CsEuTe₂ (space group P6₃/mmc) | MACE-MPA-0 (machine-learned potential) | formation energy: -1.24 eV per atom
KMgBiCl₆ (space group P312), at 3 GPa | HSE06 | lattice constant a: 6.715 Å | lattice constant c: 6.182 Å | density: 3.337 g/cm³ | mean distance to the nearest neighbour: 2.554 Å